Ca2SrTe3 in C2/c, #15 was studied in r2SCAN meta-GGA, where its hole effective mass (harmonic mean over directions) equals 0.361 m_0 and its energy relative to the Immm ordering equals -0.346 meV/atom.
C2H2N6O4 in P21/c (at 6 GPa) was studied in r2SCAN+rVV10 (remark: doubtful), where its hole effective mass (harmonic mean over directions) equals 4.979 m_0.
LuSeCl in Pmmn, #59 was studied in vdW-DF-C09 (remark: doubtful), where its hole effective mass (harmonic mean over directions) equals 0.570 m_0.
Within r2SCAN meta-GGA, Be3Zn4S6Se in R3m, #160 is found to have a hole effective mass (harmonic mean over directions) of 0.557 m_0.
Within DFT (PBEsol), RhSrBaH5 in Imm2, #44 (-2.4% uniaxial strain parallel to [100]) (remark: doubtful) is found to have a hole effective mass (harmonic mean over directions) of 1.449 m_0.
Within rVV10, CI2Se4 in Pna21, #33 (at p = 2 GPa) is found to have a hole effective mass (harmonic mean over directions) of 1.538 m_0.
Within DFT-LDA, C16H11BrO in P21/c, #14 (at p = 0.5 GPa) is found to have a hole effective mass (harmonic mean over directions) of 4.261 m_0.
Within r2SCAN meta-GGA, V2MnBaK2O8 in P-3m1, #164 ((11-20) biaxial strain, ε_∥ = +2%, ε_⊥ = 0) (remark: doubtful) is found to have a hole effective mass (harmonic mean over directions) of 8.191 m_0.
Within DFT (PBEsol), Cu2MnHfS4 in I-42m (+1% biaxial strain in the (010) plane) (remark: doubtful) is found to have a hole effective mass (harmonic mean over directions) of 1.144 m_0.
Ta2Ca2O7 in Fd-3m, #227 (-0.8% uniaxial strain parallel to [111]) was studied in DFT (PBEsol), where its hole effective mass (harmonic mean over directions) equals 1.617 m_0, its strain energy equals 0.801 meV/atom and its σ (uniaxial, tension positive) equals -2.188 GPa.
Kr in P63/mmc, #194 (+2% uniaxial strain parallel to [1-100]) was studied in r2SCAN+D3(BJ) (remark: doubtful), where its hole effective mass (harmonic mean over directions) equals 2.269 m_0.
N in Immm, #71 was studied in TASK (remark: doubtful), where its hole effective mass (harmonic mean over directions) equals 6.239 m_0.
Sb2S2Se in R-3m, #166 was studied in HLE17, where its hole effective mass (harmonic mean over directions) equals 0.711 m_0.
Within r2SCAN+D4, C5H4O3 in P21/c (at 4 GPa) is found to have a hole effective mass (harmonic mean over directions) of 3.622 m_0.
Within rVV10, C12H10I2ZnN2O4 in P-1, #2 (remark: doubtful: the cell isn't fully relaxed) is found to have a hole effective mass (harmonic mean over directions) of 0.729 m_0, a G_Hill of 6.13 GPa, an E_Hill of 16.04 GPa and a Poisson's ratio (Voigt–Reuss–Hill average) of 0.309.
TaK3SeTe3 in R3m, #160 was studied in r2SCAN meta-GGA, where its hole effective mass (harmonic mean over directions) equals 0.710 m_0, its C11 equals 19.71 GPa, its C12 equals 10.74 GPa, its C13 equals 9.17 GPa and its C33 equals 27.82 GPa.
Within optB88-vdW, ordered LiNbSe1.5S0.5 in P3m1, #156 is found to have a hole effective mass (harmonic mean over directions) of 0.668 m_0.
Within r2SCAN+D3(BJ), ordered In0.5Ga0.5S in P3m1, #156 (lattice fixed to that of InGaSe2) is found to have a hole effective mass (harmonic mean over directions) of 0.641 m_0, a G_Hill of 10.88 GPa, an E_Hill of 24.33 GPa, a C11 of 68.02 GPa and a C12 of 13.56 GPa.
ordered ZrSi0.5Ge0.5O4 in I-4m2, #119 was studied in r2SCAN meta-GGA, where its hole effective mass (harmonic mean over directions) equals 2.673 m_0 and its median energy of optical excitations equals 9.267 eV.
Within DFT (PBEsol), Ba2CN2Cl2 in C2/m (on the lattice of Eu2CN2Cl2) is found to have a hole effective mass (harmonic mean over directions) of 3.021 m_0.
CO2 in Pbcn, #60 was studied in rev-vdW-DF2 (remark: doubtful), where its hole effective mass (harmonic mean over directions) equals 3.178 m_0.
Within BLYP, TiMnF6 in P-1, #2 (-3% isotropic strain within the (010) plane) (remark: doubtful) is found to have a hole effective mass (harmonic mean over directions) of 1.792 m_0.
HfCa3GeO7 in I4mm, #107 was studied in SCAN, where its hole effective mass (harmonic mean over directions) equals 1.351 m_0.
Within optB88-vdW, Cu2BaO2 in I41/amd, #141 (lattice fixed to that of SrCu2O2) is found to have a hole effective mass (harmonic mean over directions) of 0.690 m_0.
Mg4Zn3O7 in R-3m was studied in DFT (PBEsol), where its hole effective mass (harmonic mean over directions) equals 1.191 m_0.
Within SCAN, wolframite-type MgWO4 in P2/c (-0.5% uniaxial strain along [010]) (remark: doubtful) is found to have a hole effective mass (harmonic mean over directions) of 3.865 m_0.
Within rev-vdW-DF2, Al2SeSCl2 in Pm (-2.4% uniaxial strain along [010]) is found to have a hole effective mass (harmonic mean over directions) of 0.671 m_0 and a median energy of optical excitations of 7.134 eV.
Within DFT (PBEsol), AuYO2 in P63/mmc, #194 (uniaxial [11-20] strain of +3%, laterally clamped) is found to have a hole effective mass (harmonic mean over directions) of 0.786 m_0, a strain energy of 7.200 meV/atom and a σ (uniaxial, tension positive) of 4.938 GPa.
C6H7NO3 in P21/m (at 3 GPa) was studied in DFT-LDA (remark: doubtful), where its hole effective mass (harmonic mean over directions) equals 2.028 m_0.
ordered In0.2Ga0.2Al0.6P in R3m, #160 (+3.6% isotropic strain within the (0001) plane) was studied in DFT (PBEsol), where its hole effective mass (harmonic mean over directions) equals 0.326 m_0, its strain energy equals 28.04 meV/atom and its average of the two in-plane principal stresses (tension taken as positive) equals 5.600 GPa.
Sc3GaAlSb5 in Imm2 was studied in r2SCAN meta-GGA, where its hole effective mass (harmonic mean over directions) equals 0.746 m_0.
Within r2SCAN meta-GGA, monoclinic WZnO4 ((010) biaxial strain, ε_∥ = +2%, ε_⊥ = 0) (remark: doubtful) is found to have a hole effective mass (harmonic mean over directions) of 1.657 m_0.